- TiNbAu [P4/nmm], neutral Au-on-Nb antisite, 24-atom cell: DFT (PBEsol) density of states within about 0.4 eV of the Fermi energy 0.788 states/eV per atom
- cubic antiperovskite Ba₃SnN, germanium incorporated on the tin sublattice (Ge_Sn), 1 in every 8 substituted: r²SCAN+D3(BJ) density of states within about 0.4 eV of the Fermi energy 1.167 states/eV per atom
- MgScNi₄ [No. 216]: LAK density of states within about 0.4 eV of the Fermi energy 0.767 states/eV per atom
- AgCu₁₅Al₄ [No. 123], cadmium incorporated on the aluminum sublattice (Cd_Al) (site 1 of 2), with 25% cadmium: HSE06 hybrid DFT density of states within about 0.4 eV of the Fermi energy 0.258 states/eV per atom
- Mg₅PbNb₂Ir₈ [No. 42], pair in the close arrangement: mBEEF (remark: doubtful: the average over energy may be far from the value at the Fermi level itself, and can even change the other way) density of states within about 0.4 eV of the Fermi energy 0.363 states/eV per atom
- ScS(112̄0) surface [No. 194], d_slab = 7.2 Å: BEEF-vdW density of states within about 0.4 eV of the Fermi energy 0.751 states/eV per atom
- PtAgCu2 [P4/mmm], Pd substituting for Ag, 1 in 8: EV93 density of states within about 0.4 eV of the Fermi energy 0.433 states/eV per atom
- Mn₆Al₁₁Tl [No. 38], mid pair: DFT-LDA (remark: not the ground state) density of states within about 0.4 eV of the Fermi energy 0.553 states/eV per atom, spin polarisation in the vicinity of the Fermi level -33.98 %, total magnetization of the cell 25.94 Bohr magnetons, largest local magnetic moment (spin contribution) 2.608 Bohr magnetons
- La₅Ru₂Ga [No. 69], calcium incorporated on the lanthanum sublattice (Ca_La) (site 1 of 3), 1 in every 20 substituted: r2SCAN meta-GGA density of states within about 0.4 eV of the Fermi energy 0.826 states/eV per atom
- LaCu2Al3 [P6/mmm], neutral La vacancy, 72-atom cell: r2SCAN meta-GGA density of states within about 0.4 eV of the Fermi energy 0.298 states/eV per atom
- Pd3In7 [Im-3m]: optPBE-vdW density of states within about 0.4 eV of the Fermi energy 0.236 states/eV per atom
- Sc10Sb3As3 [P-62m], Ga substituting for As, 1 in 6: HSE06 hybrid DFT density of states within about 0.4 eV of the Fermi energy 0.575 states/eV per atom
- MgPdGa [P-6m2]: DFT (PBEsol) (remark: doubtful) density of states within about 0.4 eV of the Fermi energy 0.322 states/eV per atom
- Y₃CuZn₂ [No. 123]: HSEsol density of states within about 0.4 eV of the Fermi energy 0.609 states/eV per atom
- Ta2N [P-31m], Ga substituting for Ta, 16.7% Ga: r²SCAN+SOC density of states within about 0.4 eV of the Fermi energy 0.320 states/eV per atom
- Ru₅Rh₄Pt [No. 6]: DFT (PBEsol) density of states within about 0.4 eV of the Fermi energy 1.156 states/eV per atom
- Ru3Rh2CoAl6 [Immm]: r²SCAN+rVV10 density of states within about 0.4 eV of the Fermi energy 0.389 states/eV per atom
- La₂MnIr₃Si₄ [No. 115], neutral manganese antisite on the lanthanum site (Mn_La), 30-atom supercell: r2SCAN meta-GGA density of states within about 0.4 eV of the Fermi energy 0.549 states/eV per atom, spin polarisation in the vicinity of the Fermi level -0.33 %, total magnetization of the cell 14.07 Bohr magnetons, largest local magnetic moment (spin contribution) 4.255 Bohr magnetons
- TiMoNi2Al4 [Pmm2], neutral Al vacancy (next to 6 Al, 2 Mo, 2 Ni and 2 Ti), 32-atom cell: SG4 density of states within about 0.4 eV of the Fermi energy 0.697 states/eV per atom
- Sr₃Si₅ [No. 157], neutral vacant silicon site (Vac_Si) (3-fold site), 48-atom supercell: DFT (PBEsol) density of states within about 0.4 eV of the Fermi energy 0.383 states/eV per atom
- Ca₃Rh₈In [No. 160], platinum incorporated on the rhodium sublattice (Pt_Rh) (site 2 of 4), 1 in every 32 substituted: DFT (PBEsol) density of states within about 0.4 eV of the Fermi energy 1.014 states/eV per atom
- Co₂AlGe [No. 123], indium incorporated on the germanium sublattice (In_Ge), 1 in every 8 substituted: r²SCAN+rVV10 (remark: doubtful: the cells may be in different spin or electronic states, so their differences needn't come from the stated change) density of states within about 0.4 eV of the Fermi energy 0.308 states/eV per atom
- Sr₂Pt₄AlGe₃ [No. 115], silicon incorporated on the germanium sublattice (Si_Ge) (4-fold site), 1 in every 12 substituted: DFT-LDA density of states within about 0.4 eV of the Fermi energy 0.543 states/eV per atom
- Mg₃Y₃Pt₂Cu [No. 157], neutral magnesium antisite on the yttrium site (Mg_Y), 27-atom supercell: DFT (PBEsol) density of states within about 0.4 eV of the Fermi energy 0.676 states/eV per atom